Calculated properties

| Crystal | Case | Functional | Remark | Result |
|---|---|---|---|---|
| cubic diamond (carbon) | nearest-neighbor Mg_C–B_C pair, charge +1, spin 1, about C3v symmetry, nucleus: C with 3 C at 1.48 to 1.50 Å and 1 Mg at 1.92 Å, with the most spin, mean of 3 alike | DD-PBE0 on HSE06 geometries | - | isotropic HFCC for ¹³C 34.1 MHz; dipolar ¹³C hyperfine coupling constant T (A∥ = a_iso + 2T) 24.5 MHz; Voronoi atomic spin population ρ 0.404 electrons |
| In-Ga-Zn oxide (amorphous, 1:2:1 metal atomic ratio) | Ga atom (bonded to 4 O; 3.93 Å from the defect) at interstitial H (charge -1; as a hydroxyl; nearest metals Zn at 2.5 Å, Ga at 2.5 Å, Ga at 2.6 Å, Zn at 2.9 Å and Ga at 3.1 Å) | DFT-r2SCAN | not checked against measurements; a learned potential made the glass; it may ionize in a larger cell; metals trap two of the electrons, and in HSE06 such forms are almost never as stable as charge +1; includes a lasting rearrangement of the glass; without the cell's charged background, about 0.2 eV higher per unit of positive charge; with the core hole its sign may differ | initial-state Ga 1s core-level shift (CLS) from the mean Ga binding energy in the defect-free film 0.35 eV; initial-state Ga 1s core-level shift (CLS) from the same atom's binding energy in the pristine structure -0.21 eV |